Within DFT-r2SCAN, substitutional Ag on the Zr site (Ag$_{Zr}$) in monoclinic ZrO$_{2}$ [P2$_{1}$/c] (net spin 1 μB at charge -2 and 0 μB at charge -3) (remark: this method missed its lab check) is found to have a (2-/3-) triple acceptor level above the valence band of 2.22 eV and a (2-/3-) triple acceptor level below the conduction band of 1.93 eV. Within DFT-r2SCAN, a Zn atom (with a share of the trapped electrons; neighbours O at 1.95, 1.98 and 2.03 Å; nearest metal Zn at 2.45 Å; 2.58 Å from the defect) at interstitial H (charge -1; as a hydroxyl; nearest metals Zn at 2.3 Å, Ga at 2.4 Å, Ga at 2.5 Å, Zn at 2.6 Å and Ga at 3.3 Å) in amorphous oxide of Ga and Zn in the atomic ratio 2:1 (remark: such values missed their lab check; a learned potential made the glass; it may ionize in a larger cell; metals trap two of the electrons) is found to have a ⁶⁷Zn NMR quadrupolar coupling parameter C_Q of 13.3 MHz and an EFG asymmetry parameter η of 0.16. The band of the Si-O stretch of OH bonded to Si (2 modes per cell) at the reacting site before the step Hf-O-H* + SiCl4 → Hf-O-SiCl3* + HCl (earlier: HfCl4 binds at O-H and loses Cl as HCl, then H2O replaces the grafted group's Cl with OH, releasing HCl (three times)) on hydroxylated (101) face of α-cristobalite SiO$_{2}$ with 4.9 OH nm⁻² present as single silanols (1.6 nm² cell) was studied in rev-vdW-DF2, where its avg. bond length (stretching bonds) equals 1.629 angstrom. Within r2SCAN+rVV10, a single Rh adatom at a type-A step edge (square microfacet) of Ni(111) (remark: this method missed its lab check on barriers) is found to have a migration barrier on the upper terrace, by hopping of 0.015 eV, a diffusion barrier for hopping along the lower step edge of 0.581 eV, an activation energy for hopping down over the step edge, starting at the upper edge of 0.718 eV, a ΔE$_{ES}$ for the hopping mechanism, E$_{TS}$(descent) − E$_{TS}$(terrace) of 0.625 eV, an activation energy for step descent via the exchange mechanism, starting at the upper edge of 0.130 eV and an Ehrlich–Schwoebel barrier for exchange (step-descent saddle energy minus terrace saddle energy) of 0.037 eV. An O atom (bonded to C, and to Ti of the surface) of intact adsorbed HCOOH on chlorinated rutile TiO2(110), with 2.6 terminal Cl and 2.6 bridging Cl per nm² (coverage 0.87 per nm²) was studied in HSE06 ΔSCF on r2SCAN+rVV10 geometries (remark: its lab check passed, but had no case like this), where its O 1s binding energy (referenced to the vacuum level of the adsorbate-free surface, calibrated to one measured line) equals 538.82 eV and its O 1s binding energy shift relative to the substrate peak equals 2.15 eV. Within r2SCAN+rVV10 on rescaled r2SCAN geometries, I at a vacancy trap on the Al sublattice of AlRu [Pm-3m] (I next to 8 Ru and 6 Al, including the vacancy's formation, I taken from I2 gas, removed Al referred to the pure element) (remark: not checked against measurements) is found to have a solution energy without ZPE correction of 3.17 eV and a ZPE-corrected solution energy (ZPE from r2SCAN) of 3.20 eV. Within DFT-HSE06, the Li–Ti complex (Li$_{i}$–Ti$_{Hf}$) in monoclinic HfO$_{2}$ (in its lowest form at each charge) (remark: the supercell may bias an open shell's anisotropy; not checked against measurements) is found to have a Fermi level above E$_{V}$ at which the stable charge state changes between 0 and -1, for a hydrostatic volume change of -1.5% of 4.962 eV, a Fermi level above E$_{V}$ at which the stable charge state changes between 0 and -1, for a hydrostatic volume change of +1.5% of 4.817 eV, a thermodynamic transition level ε(0/-1) relative to the valence band maximum under -2% biaxial strain in the (001) plane of 5.088 eV, a thermodynamic transition level ε(0/-1) relative to the valence band maximum under +2% biaxial strain in the (001) plane of 4.730 eV, an ε(0/-1) − E$_{VBM}$ under [100] uniaxial stress at -1% strain of 4.949 eV and an ε(0/-1) − E$_{VBM}$ under [100] uniaxial stress at +1% strain of 4.816 eV. Within HSE06 on r2SCAN geometries, an O atom (bonded to 3 Ga; 3.31 Å from the defect) at an O vacancy holding one H (charge -1; as H on metal; the missing O was bonded to 3 Ga; nearest metals Ga at 1.6 Å, Ga at 1.9 Å, Ga at 2.1 Å, Ga at 3.2 Å and Ga at 3.4 Å) in amorphous Ga2O3 (remark: such values missed their lab check; a learned potential made the glass; metals trap two of the electrons) is found to have a NQCC C_Q for ¹⁷O of 6.14 MHz. (001)-oriented polar orthorhombic Hf$_{0.5}$Zr$_{0.5}$O$_{2}$ (space group Pca2_1) between short-circuited (110)-oriented platinum electrodes (8 cation planes thick, ordered alloy, fcc Pt strained to fit the film, abrupt single-domain model, polarization counted from cubic fluorite) was studied in LDA on r2SCAN+rVV10 geometries (remark: not checked against measurements; the electrode is strained by up to 5.7%; an electrode reconstructed), where its electric field across the film thickness (negative when opposing the polarisation) equals 4.6 MV/cm. the reaction RhCp(CO)2* → Rh(CO)2* + (Cp)* on Rh(111) precovered with 5.7 CO per nm² (1.57 nm² cell) was studied in RPBE//rev-vdW-DF2 (remark: DFT didn't follow the whole path), where its activation barrier relative to the adsorbed reactant equals 0.93 eV and its transition-state energy relative to the gas-phase reactant equals -0.18 eV. V_N + O near the Al$_{2}$SiO$_{5}$/GaN(0001) interface (1.5 Å into the GaN from interface 1, the Ga face, (0001), of GaN against Al2SiO5) was studied in DFT-r2SCAN (remark: one site in one model; shallow levels aren't counted), where its sole stable charge state within the GaN band gap equals 1 e. Within RPBE//rev-vdW-DF2, the surface reaction NH$_{3}$_ads → NH$_{2}$_ads + H_ads on Mo(321) with 1.2 × 10¹⁴ cm⁻² of preadsorbed C$_{6}$H$_{6}$ (1.67 nm² cell) (remark: not checked against measurements) is found to have a ΔE of reaction with adsorbates at infinite separation of -1.35 eV. One impact of a neutral 15 eV He atom on bare W(100) (incident along the normal, on a line that passes 1.86 Å from W at the top and 1.91 Å from W at the top, slab at 0 K, depths below the host's highest atom, negative above it) was studied in r2SCAN molecular dynamics (remark: one trajectory, not a mean), where its r(projectile–nearest atom) at t = 16.6 fs equals 1.30 angstrom, its r(projectile–nearest atom) at t = 20.2 fs equals 1.47 angstrom, its r(projectile–nearest atom) at t = 23 fs equals 1.17 angstrom, its r(projectile–nearest atom) at t = 51.5 fs equals 1.44 angstrom, its r(projectile–nearest atom) at t = 115.7 fs equals 1.65 angstrom and its r(projectile–nearest atom) at t = 178.3 fs equals 1.57 angstrom. solid Fe(C11H23ClGeN2)(CO)4 (C11H23ClGeN2 has SMILES CC(C)[N]1C(C(C)(C)C)=[N+](C(C)C)[Ge-]1[Cl]) (molecular crystal, space group Pbca, 8 formula units per primitive cell) was studied in rev-vdW-DF2 (remark: this method missed its lab check on differences between like compounds; this functional's sublimation energies depend on the pseudopotentials), where its electronic energy change on sublimation (no vibrational terms) equals 124.8 kJ/mol, its subl. enthalpy (298 K, ΔE$_{static}$ − 2RT approximation) equals 119.8 kJ/mol, its negative of the intermolecular lattice energy equals 130.4 kJ/mol and its molecular relaxation energy (gas-phase minimum minus isolated molecule at its crystal geometry) equals -5.7 kJ/mol. Within rev-vdW-DF2, the band of the antisymmetric C-H stretch of CH3 bonded to Si (6 modes per cell) at the reacting site after the step O-H* + SiMe3(NMe2) → O-SiMe3* + HNMe2 on β-Si$_{3}$N$_{4}$(0001) surface terminated with 6.0 OH and 6.0 NH per nm² (1.5 nm² cell) (remark: such values missed their lab check in r2SCAN+rVV10; the product may have lower forms) is found to have an intensity-weighted band center in the harmonic approximation of 3006 cm⁻¹. electron-impact ion-pair formation from gas-phase HfCl$_{3}$(NCO) yielding HfCl$_{3}$⁺ and NCO⁻ was studied in CCSD(T)//ωB97X-D3(BJ) (remark: not checked against measurements), where its thermodynamic threshold energy at 0 K equals 9.67 eV.